First-principles data

platinum cobaltate delafossite was studied in RPBE + Boltzmann transport (remark: the same calculation in r2SCAN missed its lab check), where its phonon-limited resistivity at 673 K (along a) equals 8.10 μΩ cm, its phonon-limited resistivity at 673 K (along c) equals 815 μΩ cm and its phonon-limited resistivity at 673 K (averaged over directions) equals 12.1 μΩ cm. orthorhombic CdPt2Ca2 (space group Immm) was studied in PBEsol + Boltzmann transport (remark: the same calculation in r2SCAN missed its lab check), where its phonon-limited resistivity at 673 K (along a) equals 19.8 μΩ cm, its phonon-limited resistivity at 673 K (along b) equals 24.4 μΩ cm, its phonon-limited resistivity at 673 K (along c) equals 31.0 μΩ cm and its phonon-limited resistivity at 673 K (averaged over directions) equals 24.3 μΩ cm. Within RPBE + Boltzmann transport, orthorhombic InNi2Lu2 (space group Cmmm) (with b the longer of the a and b axes) (remark: the same calculation in r2SCAN missed its lab check) is found to have a phonon-limited resistivity at 673 K (along a) of 27.0 μΩ cm, a phonon-limited resistivity at 673 K (along b) of 75.9 μΩ cm, a phonon-limited resistivity at 673 K (along c) of 31.8 μΩ cm and a phonon-limited resistivity at 673 K (averaged over directions) of 36.8 μΩ cm.